First-principles data

When a C atom (in CH3; bonded to 3 H, and to Ge of the surface) of reacted GaMe3 (split into C2H6Ga (on Ge) and CH3 (on Ge)) on p(2×2) asymmetric-dimer reconstruction of clean Ge(100) (coverage 0.78 × 10¹⁴ cm⁻²) is calculated with r2SCAN+rVV10 (remark: other products may be lower), the C–H bond length is 1.09 Å, the C–Ge(surf) bond length is 1.97 Å and the height h above the top non-H atom of the adsorbate-free slab is 1.4 Å.
We ran r2SCAN+rVV10 on a C atom (in C6H6N; bonded to H and 2 C, and to Ru of the surface; C-C 1.43 to 1.44 Å, C-surface Ru 2.17 Å; one of 3 alike) of the adsorbed product of the step aniline → NHPh* + H* (aniline dissociates at a bond to H) on bare Ru(0001) slab (coverage 0.99 × 10¹⁴ cm⁻²) (remark: the product may have lower forms) and found that its C–H bond length is 1.08 Å and its height h above the top non-H atom of the adsorbate-free slab is 2.2 Å.
When a C atom (in CH3AlCl; bonded to 3 H and Al) of reacted AlMe2Cl (split into CH3AlCl (on O) and CH3 (on O)) on clean amorphous InGaZnO4 surface (coverage 0.86 × 10¹⁴ cm⁻²) is calculated with r2SCAN+rVV10 (remark: one small patch, and a learned potential made the glass; other products may be lower), the C–H bond length is 1.09 Å, the C–Al bond length is 1.93 Å and the height h above the top non-H atom of the adsorbate-free slab is 1.6 Å.
When a C atom (in C12H15HfO; bonded to H, 2 C and Hf; one of 8 alike) of the adsorbed product of the step O-Hf(MeCp)2(OMe)* + H2O + H2O → O-Hf(MeCp)2(OH)* + MeOH + H2O (earlier: Hf(MeCp)2Me(OMe) binds at O-H and loses Me as CH4) on hydroxylated α-cristobalite SiO2(101) (single silanols, 4.9 OH/nm²) (coverage 0.61 × 10¹⁴ cm⁻²) is calculated with r2SCAN+rVV10 (remark: the product may have lower forms), the C–H bond length is 1.08 Å, the shortest C–C bond length is 1.41 Å, the longest C–C bond length is 1.42 Å, the C–Hf bond length is 2.51 Å and the height h above the top non-H atom of the adsorbate-free slab is 3.6 Å.
We ran r2SCAN+rVV10 on a C atom (in C10H14IrO4; bonded to 3 H and C; one of 4 alike) of the adsorbed product of the step O-H* + Ir(acac)3 → O-Ir(acac)2* + Hacac on hydroxylated α-Al2O3(0001) surface with 15.3 bridging OH groups per nm² (coverage 0.73 × 10¹⁴ cm⁻²) (remark: the product may have lower forms) and found that its C–H bond length is 1.09 Å, its bond distance R(C–C) is 1.50 Å and its height h above the top non-H atom of the adsorbate-free slab is 4.2 Å.
When a C atom (bonded to H, N and C; one of 2 alike) of intact adsorbed pyridine on amorphous HfO2 surface with OH at an areal density of 6.7 nm⁻² (coverage 0.84 × 10¹⁴ cm⁻²) is calculated with r2SCAN+rVV10 (remark: one small patch, and a learned potential made the glass), the C–H bond length is 1.08 Å, the C–N bond length is 1.34 Å, the bond distance R(C–C) is 1.39 Å and the height h above the top non-H atom of the adsorbate-free slab is -1.2 Å.
We ran r2SCAN+rVV10 on a C atom (in C8H24N4Ta; bonded to 3 H and N; one of 8 alike) of reacted Ta(NMe2)5 (split into C8H24N4Ta (on Mo and O) and C2H6N (on Mo)) on 0.5 ML O(3-fold hollow)/Mo(110)-(2×1) (coverage 0.89 × 10¹⁴ cm⁻²) (remark: other products may be lower) and found that its C–H bond length is 1.09 Å, its C–N bond length is 1.48 Å and its height h above the top non-H atom of the adsorbate-free slab is 1.6 Å.
When a C atom (bonded to H, O and 2 C) of intact adsorbed AlMe2(OiPr) on non-crystalline Si3N4 functionalized with NH2 at 4.3 groups/nm² and NH at 4.3 groups/nm² (coverage 0.86 × 10¹⁴ cm⁻²) is calculated with r2SCAN+rVV10 (remark: one small patch, and a learned potential made the glass; the surface is metastable, as it has a lower form), the C–H bond length is 1.10 Å, the C–O bond length is 1.42 Å, the bond distance R(C–C) is 1.52 Å and the height h above the top non-H atom of the adsorbate-free slab is 1.8 Å.
We ran r2SCAN+rVV10 on a C atom (in C5H5; bonded to H and 2 C) of reacted MgCp2 (split into C5H5Mg (on Cu) and C5H5 (on Cu)) on bare Cu(111) (coverage 1.14 per nm²) (remark: other products may be lower) and found that its C–H bond length is 1.08 Å, its shortest C–C bond length is 1.42 Å, its longest C–C bond length is 1.43 Å and its height h above the top non-H atom of the adsorbate-free slab is 2.2 Å.
We ran r2SCAN+rVV10 on a C atom (bonded to 3 H and C; one of 2 alike) of gaseous diethylamine (HNEt2) (isolated gas-phase molecule) and found that its C–H bond length is 1.09 Å and its bond distance R(C–C) is 1.52 Å.
When a C atom (in CHF2; bonded to H and 2 F, and to Si of the surface) of reacted CF2 (turned into CHF2 (with H from the slab, on Si)) on H-terminated Si(111) (one H per top-layer Si atom) (coverage 0.87 × 10¹⁴ cm⁻²) is calculated with r2SCAN+rVV10 (remark: other products may be lower), the C–H bond length is 1.10 Å, the C–F bond length is 1.38 Å, the C–Si(surf) bond length is 1.94 Å and the height h above the top non-H atom of the adsorbate-free slab is 1.9 Å.
When a C atom (in C5H7O2; bonded to H and 2 C) of reacted acetylacetone (enol) (split into C5H7O2 (on Mg) and H (on O)) on bare MgO(100) (coverage 0.71 per nm²) is calculated with r2SCAN+rVV10 (remark: other products may be lower), the C–H bond length is 1.08 Å, the bond distance R(C–C) is 1.40 Å and the height h above the top non-H atom of the adsorbate-free slab is 3.6 Å.
When a C atom (bonded to 3 H and C; C-C 1.50 Å) of gaseous acetylacetone (enol) (Hacac) (isolated gas-phase molecule) is calculated with r2SCAN+rVV10, the C–H bond length is 1.09 Å.
We ran r2SCAN+rVV10 on a C atom (bonded to 3 H and O; one of 4 alike) of gaseous tetramethoxohafnium (Hf(OMe)4) (isolated gas-phase molecule) and found that its C–H bond length is 1.09 Å and its C–O bond length is 1.39 Å.
We ran r2SCAN+rVV10 on a C atom (bonded to 3 H and C; C-C 1.49 Å; the higher in binding energy of 2 such; one of 2 alike) of gaseous pentamethylcyclopentadiene (C5Me5H) (isolated gas-phase molecule) and found that its C–H bond length is 1.09 Å.
We ran r2SCAN+rVV10 on a C atom (bonded to H, 2 C and Y; C-C 1.41 Å, C-Y 2.73 Å; one of 6 alike) of gaseous tris(ethylcyclopentadienyl)yttrium (Y(EtCp)3) (isolated gas-phase molecule) and found that its C–H bond length is 1.08 Å.
We ran r2SCAN+rVV10 on a C atom (in C2H6Al; bonded to 3 H and Al) of reacted AlMe2Cl (split into C2H6Al (on Ru) and Cl (on Al and Ru)) on pristine RuAl (110) facet (coverage 1.00 × 10¹⁴ cm⁻²) (remark: other products may be lower) and found that its C–H bond length is 1.09 Å, its C–Al bond length is 1.95 Å and its height h above the top non-H atom of the adsorbate-free slab is 3.8 Å.
When a C atom (in C6H19N2Si, which has no bond to the surface; bonded to 3 H and Si; C-Si 1.84 Å) of reacted SiMe2(NMe2)2 (turned into C6H19N2Si (with H from the slab, with no bond to the surface)) on (111)-oriented TiN with O on every N site of the next growth layer and H attached to one of every three such O atoms (coverage 1.08 × 10¹⁴ cm⁻²) is calculated with r2SCAN+rVV10 (remark: an idealized termination; other products may be lower), the C–H bond length is 1.09 Å and the height h above the top non-H atom of the adsorbate-free slab is 2.8 Å.
When a C atom (bonded to 2 H, C and Sb; one of 3 alike) of gaseous triethylantimony (SbEt3) (isolated gas-phase molecule) is calculated with r2SCAN+rVV10, the C–H bond length is 1.09 Å, the bond distance R(C–C) is 1.52 Å and the C–Sb bond length is 2.18 Å.
We ran r2SCAN+rVV10 on a C atom (in CH3Cl2Si; bonded to 3 H and Si) of reacted SiMeCl3 (split into CH3Cl2Si (on Ni and Si) and Cl (on Si)) on clean NiSi(010) (Pnma setting, b the shortest axis) (coverage 0.89 × 10¹⁴ cm⁻²) (remark: the thin slab distorts; the surface is metastable, as it has a lower form; other products may be lower) and found that its C–H bond length is 1.09 Å, its C–Si bond length is 1.85 Å and its height h above the top non-H atom of the adsorbate-free slab is 3.6 Å.
When a C atom (in CH3O2S; bonded to 3 H and S) of reacted MeSO3H (split into CH3O2S (on W) and OH (on W)) on bare W(110) slab (coverage 0.88 × 10¹⁴ cm⁻²) is calculated with r2SCAN+rVV10 (remark: other products may be lower), the C–H bond length is 1.09 Å, the C–S bond length is 1.78 Å and the height h above the top non-H atom of the adsorbate-free slab is 3.7 Å.
We ran r2SCAN+rVV10 on a C atom (bonded to 3 H and C; one of 2 alike) of gaseous (bis(trimethylsilyl)amido)diethylindium (InEt2(hmds)) (isolated gas-phase molecule) and found that its C–H bond length is 1.09 Å and its bond distance R(C–C) is 1.52 Å.
We ran r2SCAN+rVV10 on a C atom (in C2H6ClSi; bonded to 3 H and Si; one of 2 alike) of reacted SiMe2Cl2 (split into C2H6ClSi (on Rh) and Cl (on Rh)) on bare Rh(111) (coverage 1.01 per nm²) (remark: other products may be lower) and found that its C–H bond length is 1.09 Å, its C–Si bond length is 1.87 Å and its height h above the top non-H atom of the adsorbate-free slab is 3.5 Å.
We ran r2SCAN+rVV10 on a C atom (bonded to 3 H and C; one of 3 alike) of gaseous triethylgallium (GaEt3) (isolated gas-phase molecule) and found that its C–H bond length is 1.09 Å and its bond distance R(C–C) is 1.53 Å.